Calculated properties

amorphous silicon oxycarbide with 9% C and no H (modelled as Si42C10O64), reaction Si-C + HBr → Si-Br + H-C of one molecule with one Si-C bond, at one 1.97 Å bond picked for a low transition state, with the attacked Si bonded to 2 O and 2 C, and the leaving C to 4 Si at angles of 84°, 104° and 129° to the bond
functional: r²SCAN+rVV10
remark: the glass is a bond-switching model
zero-point correction to the energy of the molecule beside the bond before it reacts (relative to the free gas and the empty glass): 0.05 eV
zero-point correction to the transition-state energy (relative to the free gas and the empty glass): 0.00 eV
zero-point correction to the reaction energy (from the free gas and the empty glass): 0.15 eV

initially bare α-Al2O3(0001), after replacing 5.1 O per nm² by S, 1.37 nm² cell
functional: r²SCAN+rVV10
remark: a rebuilt layer, which a real surface needn't reach
mean Bader charge before the modification (surface Al bonded to 1 S of the added atoms): 2.57 e
mean Bader charge after the modification (surface Al bonded to 1 S of the added atoms): 2.52 e
mean length of the intact back bonds to O before the modification (surface Al bonded to 1 S of the added atoms): 1.808 Å
mean length of the intact back bonds to O after the modification (surface Al bonded to 1 S of the added atoms): 1.816 Å

gaseous Ge(vinyl)2, name: divinylgermanium
functional: G0W0@ωB97X-D3(BJ)//ωB97X-D3(BJ)
remark: not checked against measurements
binding energy of occupied level 12 (counted from the highest, with levels of like energy grouped): 24.2 eV

reaction Pt(CH2CHCH2)2* → Pt(CH2CHCH2)* + CH2CHCH2* on Si-terminated PtSi(011) (axes b < a < c) precovered with 3.8 CH2CHCH2 per nm², 1.58 nm² cell
functional: harmonic transition-state theory on optB88-vdW//rev-vdW-DF2
remark: the same calculation in rev-vdW-DF2 missed its lab check on clean surfaces' barriers; the layer rearranges into a higher form than its reference, and a lower one may exist; any barrier to entering the layer is left out; no saddle, and the path may rise further; may be too fast, as any rise to the separated fragments isn't counted
log10 of the reaction probability per collision from the gas (300 °C, if the layer doesn't block it): 0.0

Si-doped Σ5 (210)[001] symmetric tilt grain boundary in bcc W, substituting for W, 1.11 solute atoms per nm²
functional: DFT-r2SCAN
shortest Si-W distance: 2.48 Å
Bader charge of the Si solute: -0.64 e
expansion normal to the boundary, relative to the clean one: -0.03 Å

clean C(100)-(2×1) diamond with symmetric dimers, etch step NF3(g) → F (on 1 C) + NF2 (near the surface, with no covalent bond to it) (NF3 breaking its N-F bond), 1.01 nm² cell
functional: transition-state theory on RPBE//r²SCAN+rVV10
remark: not checked against measurements; its electronic state is in doubt; r2SCAN+rVV10's magnetism here may be an artefact
log10 of the rate of crossing the barrier in s⁻¹ (from the gas at 1 Torr, per free site, 25 °C): -6.9
log10 of the rate of crossing the barrier in s⁻¹ (from the gas at 1 Torr, per free site, 250 °C): -2.8
log10 of the rate of crossing the barrier in s⁻¹ (from the gas at 1 Torr, per free site, 600 °C): -0.4

amorphous GaZnO_x (Ga/Zn = 1/2), O atom (neighbours Ga at 1.83 Å (which has 5 O), Zn at 1.92 Å (4 O), Zn at 1.93 Å (3 O); 2.93 Å from the defect) at an O vacancy (charge 0; the missing O was bonded to 1 Ga and 3 Zn; nearest metals Zn at 1.4 Å, Zn at 1.8 Å, Zn at 1.8 Å, Ga at 3.2 Å and Zn at 3.2 Å)
functional: DFT-r2SCAN
remark: not checked against measurements; a learned potential made the glass; includes a lasting rearrangement of the glass; with the core hole its sign may differ
initial-state O 1s binding-energy shift (relative to its element's mean in the defect-free film): 0.15 eV
initial-state O 1s binding-energy shift (relative to the same atom without the defect): 0.42 eV

amorphous Ga-Zn oxide (Ga:Zn = 1:5), O atom (bonded to 4 Zn at 1.92 to 2.12 Å), defect-free, quenched sample 4
functional: HSE06 on r²SCAN geometries
remark: such values missed their lab check; a learned potential made the glass
quadrupole coupling C_Q of ¹⁷O: 1.55 MHz

unsupported (001) nanosheet comprising 6 cationic layers of m-Hf₀.₅Zr₀.₅O₂ (P21/c), Hf and Zr in alternate planes, 2×1 cell, bare, doped with 2 N for O and 1 O vacancy per 53 Å² cell, dopants in the outermost cation layer at the face with the lower vacuum level before doping
functional: r²SCAN+rVV10
remark: this method missed its lab check; the doped film is only metastable with the dopants in the middle
segregation energy from the film's middle (negative if favorable): -0.652 eV per N

amorphous In-Ga-Zn-O (In:Ga:Zn = 1:1:4), O atom (bonded to 2 In and 2 Zn; 2.34 Å from the defect) at interstitial H (charge -1; as H on metal; nearest metals In at 1.8 Å, In at 2.1 Å, Zn at 2.2 Å, Zn at 2.4 Å and Zn at 3.2 Å)
functional: DFT-r2SCAN
remark: not checked against measurements; a learned potential made the glass; usually not the lowest form at this charge; without the cell's charged background, about 0.2 eV higher per unit of positive charge; with the core hole its sign may differ
initial-state O 1s binding-energy shift (relative to its element's mean in the defect-free film): 0.18 eV
initial-state O 1s binding-energy shift (relative to the same atom without the defect): -0.33 eV

amorphous In-Ga-Zn-O (In:Ga:Zn = 3:1:2), O atom (of a hydroxyl; neighbours Zn at 2.07 Å (which has 4 O), Zn at 2.07 Å (4 O), In at 2.26 Å (6 O); H at 0.967 Å; 0.97 Å from the defect) at an O vacancy holding two H (charge +2; as one H on metal and a hydroxyl; the missing O was bonded to 4 In; nearest metals In at 2.1 Å, In at 2.3 Å, In at 2.3 Å, In at 2.6 Å and Ga at 3.5 Å)
functional: LAK on r²SCAN geometries
remark: such values missed their lab check; a learned potential made the glass
quadrupole coupling C_Q of ¹⁷O: -6.79 MHz
field-gradient asymmetry η: 0.43

hydroxyl-covered monoclinic ZrO₂(001) with 7.5 bridged OH groups per nm², band of the bend of OH bonded to two Zr (the 3rd highest in wavenumber of 4 such; one mode per cell) at the reacting site after the step O-H* + HfCl4 → O-HfCl3* + HCl, 1.1 nm² cell
functional: DFT-PBEsol
remark: not checked against measurements; the product may have lower forms
infrared intensity (per cell, field normal to the surface): 26 km/mol

Ir(001) top electrode / P4mm PbTiO₃(001) / SrO-terminated SrRuO₃(001) bottom electrode stack under short-circuit conditions, 17 cation planes thick, ending in TiO2, cubic perovskite SrRuO3 and fcc Ir strained to fit the film, abrupt single-domain model, polarized away from the top interface
functional: LDA on r²SCAN+rVV10 geometries
remark: not checked against measurements; carriers spilled into the film in r2SCAN+rVV10, so barriers and fields reflect a pinned band edge, not the interface
out-of-plane electric field in the film (negative if it opposes the polarization): -2.1 MV/cm

GaN (gallium mononitride), cadmium replacing gallium neighboring manganese replacing gallium, charge -1, spin 2, about Cs symmetry, nucleus: N with 1 Mn at 1.87 Å, 2 Ga at 1.90 Å and 1 Cd at 2.22 Å, 1.87 Å from the atom with the most spin
functional: r²SCAN on HSE06 geometries
remark: the sign means little, as η is near 1
quadrupole coupling eQVzz/h of ¹⁴N: 1.15 MHz

ZrSiO₄ (zirconium(IV) silicate) (space group I4₁/amd, no. 141), cobalt replacing silicon
functional: DD-RSH-CAM
remark: this charge state isn't settled
distance from the Co atom to its nearest neighbour, O (charge +3): 1.76 Å
displacement of the Co atom from the lattice site (charge +3): 1.71 Å
distance from the Co atom to its nearest neighbour, O (charge 0): 1.73 Å
displacement of the Co atom from the lattice site (charge 0): 0.00 Å
distance from the Co atom to its nearest neighbour, O (charge -1): 1.80 Å
displacement of the Co atom from the lattice site (charge -1): 0.00 Å

amorphous In-Ga-Zn-O (In:Ga:Zn = 1:4:1), Ga atom (bonded to 4 O; 3.94 Å from the defect) at an O vacancy holding one H (charge -1; as H on metal; the missing O was bonded to 3 Ga; nearest metals Ga at 1.7 Å, Ga at 1.7 Å, Ga at 1.7 Å, Ga at 3.5 Å and Ga at 3.7 Å)
functional: HSE06 on r²SCAN geometries
remark: such values missed their lab check; a learned potential made the glass; metals trap two of the electrons, and in HSE06 such forms are almost never as stable as charge +1; the sign means little, as η is near 1
quadrupole coupling C_Q of ⁷¹Ga: -15.1 MHz